compound & space group & system & method & remark & result \\
\hline
α-quartz SiO$_2$ & - & copper interstitial defect adjacent to a hafnium atom occupying a silicon lattice site (Cu$_{\mathrm{i}}$–Hf$_{\mathrm{Si}}$), charge +1, atom: Cu with 4 O at 2.05 to 2.14 Å, part of the defect & HSE06 ΔSCF on r2SCAN geometries & such values missed their lab check, which had only other elements & core-level Cu 2p binding-energy shift (relative to interstitial Cu at charge +1) -0.32 eV \\
Cu2O & Pn-3m & Mg on Cu's site next to a vacancy of O, charge -1, atom: Cu with 1 O at 1.94 Å and 3 Cu at 2.41 to 2.48 Å, bonded to the defect's own Cu & PBEsol ΔSCF on r2SCAN geometries & such values missed their lab check, which had only other elements & core-level Cu 2p binding-energy shift (relative to the perfect crystal) -0.57 eV \\